Calculated properties

A surface Zn atom (bonded to 3 O, and to Cl of the adsorbate; 1.3 Å below the adsorbate-free surface's top heavy atom) beside the adsorbed product of the step O-SnCl3* + H2O → O-SnCl2(OH)* + HCl (earlier: SnCl4 binds at O-H and loses Cl as HCl) on hydroxylated wurtzite ZnO(0001), with 5.6 bridging OH per nm² (coverage 0.92 per nm²) was studied in HSE06 ΔSCF on r2SCAN+rVV10 geometries (remark: its lab check passed, but had no case like this; the slab has an unscreened polarization field; the slab's own field lowers the top's lines by roughly 0.2 eV against the substrate's; its calibration, in a metal, may not carry over; the product may have lower forms), where its Zn 2p3/2 core-level binding energy (CLBE, from the surface's pre-adsorption vacuum level, aligned to one measured peak) equals 1024.25 eV.